| crystal | space group | case | theory | remark | result |
|---|---|---|---|---|---|
| cubic Sc-Al compound ScAl | Pm$\bar{3}$m | tantalum substituting for scandium | optB86b-vdW on r2SCAN geometries | not checked against measurements | solution energy of Ta relative to bulk Ta and bulk Sc 1.44 eV |
| interstitially incorporated B in amorphous Ti$_{35}$Al$_{15}$N$_{50}$ | - | geometry-optimized from the largest cavities, site average | PBEsol on r2SCAN geometries | not checked against measurements; a learned potential made the glass; the glass settled further at some sites | formation energy in the B-rich limit (bulk B reference) 0.44 eV |
| trigonal divanadium nitride | P$\bar{3}$1m | oxygen trapped by the vanadium vacancy, O coordination: 5 V + 2 N, incl. E$_f$ of the V vacancy, μ_O from O$_2$(g), μ_V from elemental V | r2SCAN+rVV10 on rescaled r2SCAN geometries | not checked against measurements | energy of solution ΔE$_{sol}$ (ZPE not included) -0.71 eV; energy of dissolution (r2SCAN ZPVE included) -0.66 eV |
| trigonal Ni-Al compound Ni$_2$Al$_3$ | P$\bar{3}$m1 | V_Ni–Br complex, Br adjacent to 7 Al, relative to the defect-free crystal and gas-phase Br$_2$, pure Ni as reservoir for the removed Ni | r2SCAN meta-GGA | not checked against measurements | energy of solution ΔE$_{sol}$ (ZPE not included) 4.01 eV; ZPE-corrected solution energy 4.03 eV |
| hexagonal vanadium aluminium carbide | P6$_3$/mmc | zinc interstitial defect | r2SCAN meta-GGA | not checked against measurements | Zn defect formation energy (reference: elemental bulk Zn) 2.80 eV |
| hexagonal Ti$_2$AlN (titanium aluminum nitride) | P6$_3$/mmc | V_Ti–Cl complex, Cl adjacent to 3 Ti, after one lattice Al hops into the Ti vacancy, counting the cost of creating the vacancy, HCl as Cl source with H$_2$ evolved, pure Ti as sink for the removed atom | r2SCAN meta-GGA | not checked against measurements | energy of solution ΔE$_{sol}$ (ZPE not included) 4.01 eV; ZPE-corrected solution energy 4.01 eV |
| amorphous-phase As$_2$Se$_3$ | - | one CO molecule, at the minimum-energy site of one simulation cell, centre 2.67 Å from the closest atom of the guest-free glass, closest contact C···Se = 3.16 Å | rev-vdW-DF2 on r2SCAN+rVV10 geometries | not checked against measurements; a learned potential made the glass | ΔE$_{sol}$ (free gas → dissolved state, negative if exothermic) -0.09 eV |
| cubic titanium(IV) carbide | Fm$\bar{3}$m | indium substituting for titanium | optB86b-vdW on r2SCAN geometries | not checked against measurements | solution energy of In relative to bulk In and bulk Ti 7.06 eV |
| Re | P63/mmc | F trapped at a vacancy, F next to 3 Re, including the vacancy's formation, F taken from HF with release of H2 | r2SCAN meta-GGA | not checked against measurements | energy of solution ΔE$_{sol}$ (ZPE not included) 4.28 eV; ZPE-corrected solution energy 4.23 eV |
| an extra Rh atom in amorphous Ta3N5 | - | charge +2, Fermi level at mid-gap, mean over cells' lowest sites | HSE06 on r2SCAN geometries | not checked against measurements; a learned potential made the glass | E$_{sol}$ vs. isolated Rh atom -5.24 eV |
| Ta2AlC | P63/mmc | Sc on Al's site | PBEsol on r2SCAN geometries | not checked against measurements | solution energy of Sc relative to bulk Sc and bulk Al 0.71 eV |
| interstitially incorporated Ir in amorphous La$_2$O$_3$ | - | in charge state +1, E$_F$ = (E$_{VBM}$ + E$_{CBM}$)/2, averaged over the most favourable site per cell | HSE06 on r2SCAN geometries | not checked against measurements; a learned potential made the glass; the glass settled further in some cells | E$_{sol}$ vs. isolated Ir atom -5.26 eV |